DFT results

r2SCAN+rVV10 run on Ni2Te4Br in R-3m, orbitals: Br Ni Te finished: Br s contribution to the DOS at the Fermi level of the freestanding layer = 0.00 %, Br p-orbital character of the states at E_F in the freestanding monolayer = 6 %, Ni s contribution to the DOS at the Fermi level of the freestanding layer = 0.00 %, relative Ni d orbital weight at the Fermi energy of a free-standing single layer = 14 %, Te s contribution to the DOS at the Fermi level of the freestanding layer = 2 %, Te p-orbital character of the states at E_F in the freestanding monolayer = 74 %